cubic V3Re4Mn (Im-3m) / r2SCAN / density 14.39 g/cm³ / energy above competing phases 30 meV/atom / cohesive energy 6.23 eV/atom / states at Fermi level 0.63 per eV per atom